Al1 Ba1 H5 (Pna21)
functional: r2SCAN
dNN(Al–H): 1.69 Å
dNN(Ba–H): 2.65 Å

Ag1 F5 Se1 (Cc)
functional: r2SCAN
dNN(Se–F): 1.72 Å
dNN(Ag–F): 2.43 Å

Mo3 S4 Se4 W1 (P3m1)
functional: r2SCAN+rVV10
dNN(Mo–S): 2.42 Å
dNN(W–S): 2.42 Å
dNN(Mo–Se): 2.51 Å

B2 K2 O6 Zr1 (R-3m)
functional: r2SCAN
dNN(B–O): 1.38 Å
dNN(Zr–O): 2.09 Å
dNN(K–O): 2.80 Å

uranyl metaborate (UB2O6) (C2/c)
functional: r2SCAN+rVV10
dNN(B–O): 1.33 Å
dNN(U–O): 1.77 Å

MnGa4 (Im-3m)
functional: r2SCAN
dNN(Mn–Ga): 2.41 Å

Ba3 Nb2 O9 V1 (P-3m1)
functional: r2SCAN+U
dNN(Nb–O): 1.94 Å
dNN(V–O): 2.11 Å
dNN(Ba–O): 2.88 Å

α-cesium antimony chloride (P-3m1)
functional: r2SCAN+rVV10
dNN(Sb–Cl): 2.51 Å
dNN(Cs–Cl): 3.70 Å

Cl4 Gd2 S1 (C2/c)
functional: r2SCAN
dNN(Gd–Cl): 2.74 Å
dNN(Gd–S): 2.76 Å

RbLi2(BH4)3 (P6222)
functional: r2SCAN
dNN(B–H): 1.22 Å
dNN(Li–H): 1.91 Å
dNN(Rb–H): 2.87 Å

Ag1 As1 Ir1 O6 (P-31c)
functional: r2SCAN
dNN(As–O): 1.85 Å
dNN(Ir–O): 1.94 Å
dNN(Ag–O): 2.33 Å

Cu2ZnSnSe3S (P1)
functional: r2SCAN
dNN(Cu–S): 2.27 Å
dNN(Zn–S): 2.35 Å
dNN(Cu–Se): 2.42 Å
dNN(Sn–S): 2.48 Å

zinc selenide (ZnSe) (R3m)
functional: r2SCAN
dNN(Zn–Se): 2.45 Å

BiTeS (C2/m)
functional: r2SCAN+rVV10
dNN(Bi–S): 2.58 Å
Te–Te nearest-neighbor distance: 2.78 Å

In2 S5 (Cc)
functional: r2SCAN+rVV10
S–S nearest-neighbor distance: 2.05 Å
dNN(In–S): 2.45 Å

LaP3O9 (C2221)
functional: r2SCAN
dNN(P–O): 1.48 Å
dNN(La–O): 2.43 Å

In3 S2 Sb1 (Pmn21)
functional: r2SCAN+rVV10
dNN(In–S): 2.57 Å
dNN(In–Sb): 2.89 Å

Sr2Bi2O5 (P21/m)
functional: r2SCAN
dNN(Bi–O): 2.04 Å
dNN(Sr–O): 2.51 Å

As1 Ca2 Mg1 P1 (Cmc21)
functional: r2SCAN
dNN(Mg–P): 2.53 Å
dNN(Mg–As): 2.70 Å
dNN(Ca–P): 2.86 Å

Pb2PdCl6 (P21/c)
functional: r2SCAN+rVV10
dNN(Pd–Cl): 2.32 Å
dNN(Pb–Cl): 2.82 Å

WMo2Se2S4 (P3m1)
functional: r2SCAN+rVV10
dNN(Mo–S): 2.41 Å
dNN(W–Se): 2.51 Å

Ge2 S5 (P-1)
functional: r2SCAN+rVV10
S–S nearest-neighbor distance: 2.05 Å
dNN(Ge–S): 2.21 Å

Na3GaS3 (P21/c)
functional: r2SCAN
dNN(Ga–S): 2.24 Å
dNN(Na–S): 2.76 Å

Co2 O8 Te3 (C2/c)
functional: r2SCAN+U
dNN(Te–O): 1.88 Å
dNN(Co–O): 2.03 Å

Chevrel-phase lanthanum molybdenum sulfide
functional: r2SCAN
dNN(Mo–S): 2.40 Å
dNN(La–S): 2.82 Å

Ag1 Cs1 Se3 U1 (Cmcm)
functional: r2SCAN+rVV10
dNN(Ag–Se): 2.59 Å
dNN(U–Se): 2.87 Å
dNN(Cs–Se): 3.60 Å

zinc hexafluorogermanate (ZnGeF6) (R-3)
functional: r2SCAN
dNN(Ge–F): 1.80 Å
dNN(Zn–F): 2.02 Å

Ca1 Fe2 O24 P6 Sb2 (R-3)
functional: r2SCAN+U
dNN(P–O): 1.50 Å
dNN(Fe–O): 1.94 Å
dNN(Sb–O): 1.95 Å
dNN(Ca–O): 2.43 Å

GaOF (P41212)
functional: r2SCAN
dNN(Ga–O): 1.85 Å
dNN(Ga–F): 1.97 Å

B3 Ca4 Dy1 O10 (Cm)
functional: r2SCAN
dNN(B–O): 1.37 Å
dNN(Dy–O): 2.22 Å
dNN(Ca–O): 2.31 Å

S1 Sb3 Te2 (P-3m1)
functional: r2SCAN+rVV10
Sb–Sb nearest-neighbor distance: 2.88 Å
dNN(Sb–S): 2.92 Å
dNN(Sb–Te): 2.97 Å

high-pressure orthorhombic iron tetraphosphide
functional: r2SCAN
dNN(Fe–P): 2.16 Å
P–P nearest-neighbor distance: 2.19 Å